formula	system	theory	remark	Zr 3d5/2 binding energy shift relative to the substrate peak [eV]
hydroxylated m-ZrO2(-111) at a bridging OH coverage of 4.5 nm⁻²	surface Zr atom (bonded to 6 O, and to O of the adsorbate; 1.6 Å below the adsorbate-free surface's top heavy atom; one of 2 alike) beside intact adsorbed acetylacetone (enol), adsorption density 0.75 nm⁻²	HSE06 ΔSCF on r2SCAN+rVV10 geometries	its lab check passed, but had no case like this; at best metastable, as a reacted form is lower; a bond of the surface opens; less sure for a transition metal in a compound	-0.24